gallium arsenide (GaAs), Fe interstitial defect, charge +1, spin 3/2, about C3v symmetry, nucleus: As with 4 Ga at 2.47 to 2.49 Å and 1 Fe at 2.88 Å, 2.88 Å from the atom with the most spin, mean of 3 alike by r2SCAN on HSE06 geometries → arsenic-75 quadrupolar coupling constant C_Q 33.9 MHz, net spin within the atom's Voronoi cell -0.009 electrons
indium phosphide (InP), As atom occupying an In lattice site, charge +1, spin 1/2, about Td symmetry, nucleus: As with 4 P at 2.45 to 2.47 Å, part of the defect, 2.45 Å from the atom with the most spin by DFT-HSE06 → arsenic-75 quadrupolar coupling constant C_Q 0.00 MHz, net spin within the atom's Voronoi cell 0.046 electrons, spin-up minus spin-down s occupation in the atom's PAW sphere 0.126 electrons, site-projected net spin of p character (PAW sphere) -0.048 electrons, integrated d spin density inside the atomic PAW sphere 0.001 electrons